DFT results

r²SCAN gives AgCa<sub>2</sub>CoN in #123 an antiferromagnetic transition temperature of 318 K and a T<sub>ord</sub> (mean field) of 706 K.

r²SCAN predicts that MnV<sub>2</sub> in #139 (remark: The state that began with all its spins parallel has lost its moments, and lies 1.8 meV per spin above this order in r2SCAN, which is far less than parallel spins do in the model. So its spins don't follow the model, and none of these values can be relied on) has an antiferromagnetic transition temperature of 498 K.